Calculated properties

crystal & space group & case & functional & result \\
\hline
Cu2B2SeS3 & C2 & Mg on Cu's site, in the growth that favours it most & r2SCAN with HSE06 band edges & defect formation energy E^f for a mid-gap Fermi level 1.75 eV \\
intermetallic HfRuRhSn & F-43m & neutral Rh monovacancy, Rh-rich limit & r2SCAN meta-GGA & unrelaxed E_form 1.17 eV \\